Computed values

ωB97M-V//r2SCAN+rVV10 gives the reaction O-Hf(C5H5)(NMe2)2* + iPrOH → O-Hf(C5H5)(NMe2)(OiPr)* + HNMe2 (co-reactant's ligand exchange; following O-H* + HfCp(NMe2)3 → O-Hf(C5H5)(NMe2)2* + HNMe2; the grafted Hf is bonded to one O of the surface) on α-cristobalite SiO2(101) with 4.9 single silanols per nm² (1.63 nm² cell) (remark: not checked against measurements) a reactant adsorption energy (negative if bound) of -0.91 eV and an E_rxn at the most stable site found (separated products vs. separated reactants) of -0.92 eV. PBE0-D3(BJ) gives gaseous [GaMe2(vinyl)]2 a μ of 0.22 D, a HOMO level of -7.39 eV, a calculated HOMO-LUMO energy gap of 6.17 eV, a ZPVE of 600.6 kJ/mol, a standard molar entropy at 298 K of 562 J/(mol K) and a harmonic wavenumber of the strongest infrared band of 310 cm-1. rev-vdW-DF2 on r2SCAN+rVV10 geometries gives one Ag atom on a free-standing trigonal-prismatic (1H) MoS2 monolayer lacking one S atom in the upper face and the S atom directly beneath it (remark: not checked against measurements) a penetration barrier through the sheet from the landing site of 4.21 eV. rev-vdW-DF2 gives CHCHCHC adspecies on the Si termination of NbSi2(10-12) a sum of net atomic Bader charges over the adsorbate of -2.54 e, a ΔΦ_ads at an area of 1.53 nm² per adsorbate of -0.31 eV and a highest unscaled harmonic adsorbate frequency ω_max of 3014 cm-1. r2SCAN+rVV10 predicts that the reaction O-[C5H13O2Si]* + HfCl4 → O-HfCl3* + [C5H13O2Si]Cl at a full inhibitor layer of trimethoxy(propyl)silane (bound by Si(nPr)(OMe)3 + H* → SiC5H13O2* + CH4O; 1.6 per nm²) on a-Ta2O5 with an OH site density of 4.7 sites/nm² (1.27 nm² cell) (remark: not checked against measurements; one patch of a glass that a learned potential made; the slab has a lower form) has a transition-state energy relative to the separated reactants of 0.39 eV, an activation energy from the adsorbed state of 1.82 eV, an E(adsorbed products) − E(separated reactants) of -0.64 eV and an overall energy change of reaction from isolated reactants to isolated products of 0.54 eV. r2SCAN with HSE06 band edges predicts that interstitial Mg in zinc-blende ZnSe [F-43m] (in the growth that favours it most, with chemical potentials relative to the elements of -1.24 eV for Mg) (remark: a lower state may be missing; not checked against measurements) has a defect formation energy of the +2 charge state for E_F at the valence band edge of -0.87 eV and a formation energy ΔE_f with the Fermi level at the center of the bandgap of 1.55 eV. HSE06 hybrid DFT predicts that chromium at the silicon position in beta-Si3N4 (charge +1, spin 1/2, about Cs symmetry, nucleus: N with 2 Si at 1.76 Å and 1 Cr at 1.79 Å, 1.79 Å from the atom with the most spin) has an a_iso(¹⁴N) of -4.90 MHz, a ¹⁴N anisotropic hyperfine constant b (A∥ = a + 2b) of 3.31 MHz, a quadrupolar coupling constant C_Q for nitrogen-14 of -1.75 MHz, a η_EFG of 0.02, a ∫(ρ↑ − ρ↓) dV over the atom's Voronoi cell of 0.031 electrons and a net s-electron spin within the atom's projector augmented-wave sphere of -0.001 electrons. DFT-LDA predicts that o-ZrO2 (Pca2₁, polar) ((111) film at +3% biaxial strain, single domain, axis 1 the long one and 3 along the polarization as counted from fluorite) (remark: not checked against measurements) has a 33 component of the piezoelectric stress tensor e of -1.86 C m⁻², a 31 component of the piezoelectric stress tensor e of -2.38 C m⁻², a 32 component of the piezoelectric stress tensor e of -2.21 C m⁻², a 15 component of the piezoelectric stress tensor e of -0.33 C m⁻² and a 24 component of the piezoelectric stress tensor e of 0.93 C m⁻². r2SCAN meta-GGA predicts that silicon diffusion via vacancies in NbN [P-6m2, #187] (on N's site, paired with a vacancy of N) has a net atomic charge of Si from Bader analysis, lowest-energy state of -0.68 e, a Si magnetic moment in the lowest-energy configuration of 0.0 μ_B, a defect-induced volume change upon relaxation, lowest-energy state of 11.8 Å3, a closest Si-Nb contact in the lowest-energy structure of 2.34 Å and a closest Si-N contact in the lowest-energy structure of 2.93 Å. r2SCAN+rVV10 predicts that a neutral Ga atom on Al's site in clean (11-20)-oriented AlN surface (1.07 nm² cell) has a mean length of the Ga atom's bonds to the host (in the top atomic layer) of 1.87 Å, a mean length of the Ga atom's bonds to the host (in the second atomic layer) of 1.94 Å, a mean length of the Ga atom's bonds to the host (in the third atomic layer) of 1.95 Å, a mean length of the Ga atom's bonds to the host (in the fourth atomic layer) of 1.94 Å and a mean length of the Ga atom's bonds to the host (in the fifth atomic layer) of 1.94 Å. rev-vdW-DF2 predicts that Rh/1H-TaS2 monolayer with one upper-face S monovacancy (one Rh atom, no substrate) (at the transition state for passing through) has a distortion energy of the sheet of 3.47 eV. ωB97M-V without VV10//ωB97X-D3(BJ) gives gaseous InFCl2 (name: dichlorofluoroindium) (remark: not checked against measurements) an isotropic static electronic polarizability of 9.03 Å3.